Computed values

Within r²SCAN ΔSCF on r²SCAN+rVV10 geometries, a surface Ni atom (bonded to 4 Si, and to C of the adsorbate; 0.1 Å above the adsorbate-free surface's top heavy atom) beside intact adsorbed Co(CO)3(NO) on clean NiSi(010) slab (Miller indices referred to the Pnma cell with b shortest) (coverage 0.89 per nm²) (remark: its lab check passed, but had no case like this; the thin slab distorts; the surface is metastable, as it has a lower form; partly dissociated, with a bond stretched by over 18%; its calibration, in a metal, may not carry over; a bond of the surface opens) is found to have an EB(Ni 2p3/2) (EF = 0, calibrated to one experimental line) of 853.27 eV. near-interfacial V_O in model 2 of an amorphous SiO2/InGaZnO4 bilayer, both layers amorphous (6.6 Å into the amorphous InGaZnO4 from interface 1, at a site bonded to 3 Ga + 1 In) was studied in HISS (remark: one site in one model; a metastable level in HSE06; the glass itself may hold the carrier; a nearby site is lower; a lower state of another sort isn't counted; a lower structure may be missing; the same calculation in HSE06 missed its lab check), where its thermodynamic transition level ε(+2/+1) relative to the valence band maximum of amorphous InGaZnO4 equals 3.19 eV. Mg-doped polar orthorhombic Hf0.5Zr0.5O2 (Pca2₁) with Mg on 3.12% of cation sites and charge-compensating vacancies on 1.56% of O sites (stress-free, one quasi-random Zr16Hf15MgO63 cell, single domain, axis 1 the long one and 3 along the polarization as counted from fluorite) was studied in HSE06 (remark: not checked against measurements), where its elastic modulus C44 equals 87 GPa, its elastic modulus C55 equals 77 GPa and its elastic modulus C66 equals 118 GPa. polar orthorhombic (Pca21) Hf0.5Zr0.5O2 with Lu on 6.25% of the cation sites and compensating vacancies on 1.56% of the O sites ((111) film at +2% biaxial strain, one quasi-random Hf15Zr15Lu2O63 cell) was studied in r2SCAN (remark: not checked against measurements), where its a lattice parameter equals 5.314 Å, its unit-cell edge b equals 5.104 Å and its c lattice parameter equals 5.135 Å. Within r²SCAN+rVV10, the reaction P2(g) → P2* (adsorption of a growth species) on H-covered InP(001)-2×2 (one H on each dimer, 1.39 nm² cell) is found to have a change in the cell's outward dipole (with the molecule adsorbed, from the slab before adsorption) of -0.10 e Å. Within r²SCAN on HSE06 geometries, F on O's site next to interstitial F in alpha-quartz SiO2 in P3221 (charge -1, spin 1/2, about C1 symmetry, nucleus: O with 2 Si at 1.60 to 1.63 Å, 1.63 Å from the atom with the most spin) (remark: this charge is never the stable one) is found to have an eQV_zz/h at the ¹⁷O nucleus of -5.13 MHz and a net unpaired spin inside the atomic Voronoi polyhedron of 0.027 electrons. Within r²SCAN+rVV10, an MFM capacitor at 0 V (ferroelectric: Pca21 Hf0.5Zr0.5O2 (111), both electrodes: Pt (111)) (6 cation planes thick, ordered alloy, fcc Pt strained to fit the film, abrupt single-domain model, polarization counted from cubic fluorite) (remark: the same calculation in HSE06 missed its lab check; an electrode reconstructed) is found to have an electron Schottky barrier height with polarization pointing away from the interface of 2.40 eV, a conduction-band offset from the electrode Fermi level (P toward the interface) of 2.41 eV, a depth of the valence-band maximum below the electrode Fermi level (P away from the interface) of 2.19 eV and a hole SBH at the interface on the head side of the polarization vector of 2.18 eV. polar orthorhombic Hf0.5Zr0.5O2 whose cation sites are 6.25% Y and 3.12% Ti, with 1.56% of the O sites vacant to compensate (stress-free, one quasi-random Zr15Hf14Y2TiO63 cell) was studied in HSE06 (remark: not checked against measurements), where its isotropic aggregate bulk modulus, (KV + KR)/2 equals 185 GPa and its G_VRH equals 98 GPa. Zn on Si's site in diamond cubic Si in Fd-3m (net spin 2 μB at charge 0 and 1 μB at charge -1) was studied in DD-r²SCAN (remark: the spin is unsure; the carrier changes its orbital on the way; from an extrapolated curve; such barriers missed their lab check, and real ones can be far lower), where its classical thermal barrier for electron capture from the 1D configuration-coordinate model, starting charge state 0 equals 1.10 eV, its Marcus barrier height for electron trapping at the defect with charge 0 equals 1.46 eV, its classical hole capture barrier at charge -1 from the configuration coordinate diagram equals 0.24 eV and its Marcus hole-capture barrier, q = -1 equals 0.10 eV. Within rev-vdW-DF2, the splitting of surface-bound SiHI into surface-bound SiI and one hydrogen adatom on the silicon/titanium-terminated (131) face of C54 TiSi2 (a-axis shortest, c-axis longest) (remark: this method missed its lab check; the top lies below the separated reactants or products) is found to have an Ea from the adsorbed reactant of 0.35 eV. Within r2SCAN, Zn substituting for Si in 4H-SiC (4H polytype, hexagonal (h) Si site, charge -2) is found to have an off-center displacement of Zn of 0.01 Å. Within HSE06 on r²SCAN+rVV10 geometries, BaTiO3 perovskite (stress-free, space group R3m) (remark: not checked against measurements) is found to have a computed electronic band gap of 3.9 eV. Within r²SCAN on HSE06 geometries, Os on Ga's site in InGaZnO4 in P2/m (Ga and Zn ordered in rows, charge +3, spin 1, about Cs symmetry, nucleus: O with 1 Ga at 1.93 Å, 1 Os at 2.06 Å and 2 Zn at 2.10 Å, 2.06 Å from the atom with the most spin) (remark: the sign means little, as η is near 1) is found to have an eQV_zz/h at the ¹⁷O nucleus of 2.39 MHz. layered hexagonal (held flat) AlN with Ca on 8.33% of the cation sites and Ta on 4.17% of the cation sites (stress-free, one quasi-random Al42Ca4Ta2N48 cell) was studied in r²SCAN+rVV10, where its effective CN of N equals 4.4 and its average bond length lav of N equals 1.967 Å. the gas-phase reaction IrCp(CO)2 → Ir(CO)2 + Cp was studied in PBE0-D3(BJ) (remark: not checked against measurements; spin-orbit coupling is treated only roughly), where its BDE at 298 K equals 394.8 kJ/mol and its reaction entropy at 298 K and 1 bar equals 187 J/(mol K). Within PBEsol on HSE06 geometries, interstitial H (charge -1; 0.8 Å into the amorphous SiO2 from the interface; nearest its centre are H at 0.0 Å, Si at 1.5 Å and O at 2.2 Å) in a stack of monoclinic HfO2(001) film on an amorphous SiO2 substrate (remark: atoms' shifts narrowly missed their lab check; one small model of the interface) is found to have a mean defect-induced chemical shift of the oxygen 1s binding energy (initial state, 2 atoms at 2.8 Å from the defect centre) of -0.32 eV, a change in initial-state O 1s binding energy caused by the defect at one atom 3.1 Å from its centre of -0.31 eV, a change in initial-state O 1s binding energy caused by the defect at one atom 3.2 Å from its centre of -0.32 eV, a mean defect-induced chemical shift of the silicon 2p binding energy (initial state, 2 atoms at 3.2 Å from the defect centre) of -0.34 eV, an initial-state ΔBE(O 1s) due to the defect (single atom, lower ΔBE of 2 site types 3.3 Å from defect center) of -0.91 eV and a defect-induced O 1s core-level binding energy shift (initial-state approximation, single atom at 3.3 Å from the defect centre, higher-valued of 2 groups there) of -0.48 eV.